{"compound": "SrBiSbSnO6", "space_group": "R3", "method": "DFT-LDA", "remark": "doubtful: it includes the strain energy of another functional's geometry", "formation energy referenced to the R3 phases of SrBi2SnO6 and SrSb2SnO6 [meV/atom]": 18.36}